Computed values

According to transition-state theory on ωB97M-V//r2SCAN+rVV10 with a CCSD(T) cluster correction, the reaction Si2H6(g) + H* → SiH3* + SiH4(g) (exchange with a surface group; the molecule's Si atom gives one of its own H atoms to the leaving group, and takes the surface's) at a surface Si atom on H-covered Si(001)-2×1, strained by −3.0% in its plane (2.22 nm² cell) (remark: not checked against measurements) has a log k (base 10, s⁻¹) referenced to the adsorbed state, T = 800 °C of 3.7 and a log k (base 10, s⁻¹) referenced to the adsorbed state, T = 1000 °C of 5.1.